Simulation summary

- monoclinic N5Sc3Y2 (No. 12), +2.4% shear strain between [001] and [010]: DFT (PBE) average nearest-neighbour interatomic distance 2.258 Å, d_min(Y–first shell) 2.325 Å, distance from yttrium to the furthest atom in its first coordination sphere 2.451 Å
- orthorhombic GaInO3 (No. 62), on the lattice of ScGaO3: DFT (PBE) average nearest-neighbour interatomic distance 2.004 Å, ⟨d⟩ from the In site to its 6 NNs 2.227 Å
- orthorhombic ordered Sn0.5Si0.5O2 (No. 30), +2.25% shear strain between [001] and [010]: DFT (PBE) average nearest-neighbour interatomic distance 1.770 Å, d_min(Sn–first shell) 2.033 Å, distance from tin to the furthest atom in its first coordination sphere 2.147 Å
- orthorhombic Ge2Si (No. 74), +0.75% shear strain between [001] and [100]: r2SCAN meta-GGA average nearest-neighbour interatomic distance 2.407 Å, d_min(Ge–first shell) 2.410 Å, distance from germanium to the furthest atom in its first coordination sphere 2.448 Å
- Sr2AlNbO6 (P4/mmm), on the lattice of Sr2RuNbO6: DFT (PBEsol) average nearest-neighbour interatomic distance 2.141 Å, ⟨d⟩ from the Al site to its 6 NNs 1.979 Å
- HfMoZr2Te8, sheet: DFT (PBE) average nearest-neighbour interatomic distance 2.844 Å, thickness t measured between outermost atomic centres 3.703 Å, cell parameter a 7.740 Å, lattice constant b 13.35 Å, ⟨d⟩ from the Mo site to its 6 NNs 2.813 Å
- monoclinic scandium tantalate (No. 4), +4.5% biaxial strain in the (100) plane, other dimensions held: DFT (PBEsol) average nearest-neighbour interatomic distance 2.029 Å, d_min(Ta–first shell) 1.957 Å, distance from tantalum to the furthest atom in its first coordination sphere 2.343 Å
- monoclinic Cu4In3O8Sc (No. 12), on the lattice of Cu4In3AlO8: DFT (PBEsol) average nearest-neighbour interatomic distance 1.885 Å, ⟨d⟩ from the Sc site to its 6 NNs 2.093 Å
- TiMoN2 (P-6m2), +2% biaxial strain in the (0001) plane, other dimensions held: DFT (PBEsol) average nearest-neighbour interatomic distance 2.161 Å, d_min(Mo–first shell) 2.152 Å, distance from molybdenum to the furthest atom in its first coordination sphere 2.152 Å
- A-type yttrium oxide, +3% shear strain between [11-20] and [0001]: DFT (PBEsol) average nearest-neighbour interatomic distance 2.248 Å, d_min(O–first shell) 2.185 Å, distance from oxygen to the furthest atom in its first coordination sphere 2.591 Å
- NaVO2 (R-3m), on the lattice of NaCrO2: DFT (PBEsol) average nearest-neighbour interatomic distance 2.103 Å, ⟨d⟩ from the V site to its 6 NNs 2.030 Å
- NbPdS6Ta, atomically thin sheet, +4% biaxial strain in its plane: DFT (PBEsol) average nearest-neighbour interatomic distance 2.417 Å, thickness t measured between outermost atomic centres 3.505 Å, d_min(Pd–first shell) 2.338 Å, distance from palladium to the furthest atom in its first coordination sphere 2.372 Å
- HfS4Sn, atomically thin sheet, on the lattice of TiSnS4: DFT-LDA average nearest-neighbour interatomic distance 2.498 Å, thickness t measured between outermost atomic centres 3.005 Å, ⟨d⟩ from the Hf site to its 6 NNs 2.508 Å
- orthorhombic HfO8SiZr2 (No. 65), on the lattice of Zr2TiSiO8: DFT (PBE) average nearest-neighbour interatomic distance 1.906 Å, ⟨d⟩ from the Hf site to its 6 NNs 2.073 Å
- hexagonal NaO9Sb3 (No. 191), +2% biaxial strain in the (0001) plane, other dimensions held: DFT (PBE) average nearest-neighbour interatomic distance 2.053 Å, d_min(Na–first shell) 2.665 Å, distance from sodium to the furthest atom in its first coordination sphere 2.665 Å
- tetragonal HfNbO6Pb2 (No. 123), +2.4% biaxial strain in the (110) plane, other dimensions held: DFT (PBEsol) average nearest-neighbour interatomic distance 2.221 Å, d_min(Nb–first shell) 2.052 Å, distance from niobium to the furthest atom in its first coordination sphere 2.060 Å
- rhombohedral CdSe3Te4Zn6 (No. 160), +3% biaxial strain in the (0001) plane, other dimensions held: r2SCAN meta-GGA average nearest-neighbour interatomic distance 2.588 Å, d_min(Te–first shell) 2.658 Å, distance from tellurium to the furthest atom in its first coordination sphere 2.838 Å
- OSb2Se2, atomically thin sheet: DFT (PBE) average nearest-neighbour interatomic distance 2.527 Å, thickness t measured between outermost atomic centres 11.60 Å, cell parameter a 3.964 Å, first-shell ⟨d⟩ at the Sb site 2.586 Å
- monoclinic Ga4InN6Sc (No. 8), on the lattice of InGa4AlN6: DFT (PBEsol) average nearest-neighbour interatomic distance 1.940 Å, ⟨d⟩ from the Sc site to its 4 NNs 2.038 Å
- tetragonal Al2CoNi (No. 123), on the lattice of RuCoAl2: DFT (PBEsol) average nearest-neighbour interatomic distance 2.510 Å, ⟨d⟩ from the Ni site to its 8 NNs 2.535 Å
- trigonal S5Se5Sn3Zr2 (No. 156), on the lattice of Ti2Sn3S5Se5: rev-vdW-DF2 average nearest-neighbour interatomic distance 2.615 Å, ⟨d⟩ from the Zr site to its 6 NNs 2.593 Å
- HT-clinoenstatite magnesium metasilicate, +1.5% biaxial strain in the (001) plane, other dimensions held: DFT (PBE) average nearest-neighbour interatomic distance 1.717 Å, d_min(Si–first shell) 1.614 Å, distance from silicon to the furthest atom in its first coordination sphere 1.683 Å
- Zr4VC5 (R-3m), +1.5% biaxial strain in the (0001) plane, other dimensions held: DFT (PBEsol) average nearest-neighbour interatomic distance 2.294 Å, d_min(V–first shell) 2.202 Å, distance from vanadium to the furthest atom in its first coordination sphere 2.202 Å
- monoclinic AlNbO8TaY (No. 3), +2% uniaxial strain along [010], other dimensions held: DFT (PBE) average nearest-neighbour interatomic distance 1.943 Å, d_min(Y–first shell) 2.201 Å, distance from yttrium to the furthest atom in its first coordination sphere 2.335 Å